DFT results

r2SCAN+rVV10 predicts that AgInGa4Te8 (space group C2, no. 5) has a one-dimensional rms displacement of Ag atoms at 0 K of 0.050 Å, a one-dimensional rms displacement of In atoms at 0 K of 0.043 Å, a one-dimensional rms displacement of Ga atoms at 0 K of 0.047 Å and a one-dimensional rms displacement of Te atoms at 0 K of 0.042 Å.
r2SCAN predicts that Nb2CS MAX phase (space group P63/mmc) has a one-dimensional rms displacement of Nb atoms at 0 K of 0.035 Å, a one-dimensional rms displacement of C atoms at 0 K of 0.055 Å and a one-dimensional rms displacement of S atoms at 0 K of 0.044 Å.
r2SCAN+U gives AgCuCrF6 (space group C2/c, no. 15) a one-dimensional rms displacement of Ag atoms at 0 K of 0.047 Å, a one-dimensional rms displacement of Cu atoms at 0 K of 0.047 Å, a one-dimensional rms displacement of Cr atoms at 0 K of 0.044 Å and a one-dimensional rms displacement of F atoms at 0 K of 0.068 Å.
r2SCAN predicts that Ca3TeO6 (space group P21/c, no. 14) has a one-dimensional rms displacement of Ca atoms at 0 K of 0.047 Å, a one-dimensional rms displacement of Te atoms at 0 K of 0.028 Å and a one-dimensional rms displacement of O atoms at 0 K of 0.058 Å.
r2SCAN+rVV10 gives MgCdSe2 (space group P-4m2, no. 115) a one-dimensional rms displacement of Mg atoms at 0 K of 0.061 Å, a one-dimensional rms displacement of Cd atoms at 0 K of 0.047 Å and a one-dimensional rms displacement of Se atoms at 0 K of 0.046 Å.
r2SCAN gives ScRhTe (space group F-43m) a one-dimensional rms displacement of Sc atoms at 0 K of 0.044 Å, a one-dimensional rms displacement of Rh atoms at 0 K of 0.036 Å and a one-dimensional rms displacement of Te atoms at 0 K of 0.033 Å.
r2SCAN gives YMnS3 (space group Pnma) a one-dimensional rms displacement of Y atoms at 0 K of 0.042 Å, a one-dimensional rms displacement of Mn atoms at 0 K of 0.047 Å and a one-dimensional rms displacement of S atoms at 0 K of 0.052 Å.
r2SCAN predicts that FeCo2B (space group Pnma) has a one-dimensional rms displacement of Fe atoms at 0 K of 0.040 Å, a one-dimensional rms displacement of Co atoms at 0 K of 0.038 Å and a one-dimensional rms displacement of B atoms at 0 K of 0.059 Å.